CFO/Rh(211) adsorption system by rev-vdW-DF2 → d_min(O–Rh), adsorbate O to surface Rh 2.15 Å, d_min(C–Rh), adsorbate C to surface Rh 1.95 Å, O–C bond length in the adsorbate 1.24 Å, C–F bond length in the adsorbate 1.35 Å